crystal & symmetry & system & theory & calculated direct gap E$_g$,dir [eV] & measured \\
\hline
beta-Ge3N4 & P63/m & -1.2% biaxial strain in the (0001) plane & HSE06 hybrid DFT & 3.749 & - \\
trigonal Cd$_4$MgZnSe$_2$Te$_4$ & P3m1 & - & DFT (PBE) & 0.573 & - \\
orthorhombic CuGaCl$_4$ & Cmmm & - & GW (G0W0@PBEsol) & 1.061 & - \\
rhombohedral BiScO$_3$ & R3c & on the lattice of BiFeO3 & WC & 2.835 & - \\
triclinic BPO$_4$ & P1 & -2% biaxial strain in the (001) plane & HSE06@PBE & 7.804 & - \\
tetragonal ordered KTa$_{0.5}$Nb$_{0.5}$O$_3$ & P4/mmm & +1.5% uniaxial strain along [100] & HSE06 hybrid DFT & 3.369 & - \\
MgZn4S5 & I-4m2 & - & DFT (PBE) & 2.207 & - \\
HT-clinoenstatite MgSiO$_3$ & - & -0.75% biaxial strain in the (001) plane & HSE06@PBE & 6.513 & unstrained MgSiO3 (enstatite, Pbca): band gap = 8.8 eV (300 K, normal-incidence specular reflectance) \\